DFT results

According to r²SCAN+rVV10, wurtzite Al0.67Sc0.33N(0001) sandwiched between short-circuited Ru(0001) electrodes (10 cation planes thick, ordered alloy with zigzag chains of the rarer cation, hcp Ru strained to fit the film, abrupt single-domain model, at the interface that the polarization points away from) (remark: not checked against measurements) has an areal density of contacts from the film's Sc to the electrode's Ru of 13.3 per nm², a shortest length of contacts from the film's Sc to the electrode's Ru of 2.69 Å and a mean length of contacts from the film's Sc to the electrode's Ru of 3.13 Å.